Simulation summary

## molybdenum (#229), Ni on Mo's site at the 1/2⟨111⟩ 71° mixed dislocation, Burgers vector b = 1/2⟨111⟩, ξ = ⟨111⟩, glide on (110), linear defect density of 1 per 8.1 Å
PBEsol results
distance from Ni to its nearest atom (at the core): 2.43 Å
Löwdin charge of Ni (at the core): 0.43 e
distance of its best site from the core's centre: 1.4 Å
excess Voronoi volume of its best site in the clean core: -3.4 %

## fluorinated monoclinic HfO2(-111) surface (18.3 F/nm²), surface Hf atom (bonded to 5 F and 4 O; 2.1 Å below the surface's top heavy atom; one of 3 alike)
r²SCAN on r²SCAN+rVV10 geometries results
remark: the surface is metastable, as it has a lower form
Bader charge of Hf (ground state): 2.75 e
Bader charge of Hf (with the core hole, counting its charge): 2.94 e

## gaseous IrCp2, name: bis(cyclopentadienyl)iridium
ωB97M-V//ωB97X-D3(BJ) results
change in the cation's energy on relaxing from the neutral's geometry: -0.63 eV

## c-indium oxide, vanadium substituting for In, charge +2, on the In site with 6 O at 2.13 to 2.23 Å, atom: In with 6 O at 2.10 to 2.33 Å, 3.8 Å from the defect
r²SCAN ΔSCF results
remark: such values missed their lab check, which had only other elements
core-level In 3d binding-energy shift (relative to the same site in the perfect crystal): 0.77 eV
core-level In 3d binding-energy shift (relative to the mean over In's sites in the perfect crystal): 0.78 eV
initial-state part of the In 3d shift (relative to the same site in the perfect crystal): 0.81 eV
final-state (screening) part of the In 3d shift (relative to the same site in the perfect crystal): -0.04 eV

## perovskite SrTiO3 with 1 La for Sr and 1 Al for Ti in 4 formula units, lowest arrangement found, (001) film at +3% biaxial strain, space group P1, pseudocubic axes a ≤ b
PBEsol results
remark: the same calculation in PBEsol on the r2SCAN+rVV10 structure missed its lab check; for one orientation of the dopants
optical permittivity along a: 5.44
optical permittivity along b: 5.43
optical permittivity along c: 5.61

## gas-phase reaction SiH3(NEtMe) → SiH4 + MeN=CHMe
ωB97M(2)//PBE0-D3(BJ) results
remark: not checked against measurements
reaction enthalpy at 298 K: 115.0 kJ/mol

## β-Si3N4(10-10), surface coverage 4.5 NH2 nm⁻² and 4.5 NH nm⁻², reaction NH2* + HCOOH → O2CH* + NH3 (surface group's replacement), in-plane supercell area 1.32 nm²
r²SCAN+rVV10 results
zero-point correction to the activation barrier (from the adsorbed state): 0.08 eV
zero-point correction to the transition-state energy (relative to the separated reactants): 0.07 eV
zero-point correction to the adsorption energy before reaction: -0.01 eV
zero-point correction to the reaction energy (from the separated reactants to the separated products): -0.06 eV

## gaseous SnEt2Cl2⁻, doublet, anion of: dichlorodiethyltin
ωB97X-D3(BJ) results
Sn-C distance (center to ligand): 2.168 Å
Sn-Cl distance (center to ligand): 2.577 Å
C-Sn-C angle: 105 degrees
smallest C-Sn-Cl angle: 95 degrees
largest C-Sn-Cl angle: 96 degrees
Cl-Sn-Cl angle: 162 degrees

## a-InGaZnO4 cooled at a rate of 270 × 10¹² K/s, O atom (bonded to 1 Ga and 2 Zn; 3.49 Å from the defect) at an O vacancy (charge 0; the missing O was bonded to 1 In, 1 Ga and 2 Zn; nearest metals In at 1.6 Å, Zn at 1.8 Å, Ga at 2.3 Å, Zn at 2.8 Å and Ga at 3.4 Å)
r²SCAN results
remark: not checked against measurements; a learned potential made the glass; with the core hole its sign may differ
initial-state O 1s binding-energy shift (relative to its element's mean in the defect-free film): 0.05 eV
initial-state O 1s binding-energy shift (relative to the same atom without the defect): -0.16 eV

## CH3NC(CH3)NCH2 adsorbed on Al/Rh-terminated RhAl(110)
detailed balance with unit sticking on r²SCAN+rVV10//rev-vdW-DF2 results
remark: the same calculation in rev-vdW-DF2 missed its lab check on binding energies
log10 of the desorption rate constant in s⁻¹ (200 °C): -10.5
log10 of the desorption rate constant in s⁻¹ (300 °C): -5.3
log10 of the desorption rate constant in s⁻¹ (400 °C): -1.7

## the Σ57 (445)[1-10] symmetric tilt grain boundary in fcc Ir
r²SCAN results
shortest Ir-Ir distance: 2.55 Å

## dipolar dissociation (DD) channel e⁻ + NbOBr2 → O⁻ + [NbBr2]⁺ + e⁻ (gas phase)
B2GP-PLYP-D3(BJ)//ωB97X-D3(BJ) results
remark: not checked against measurements
thermochemical threshold energy at 0 K: 14.00 eV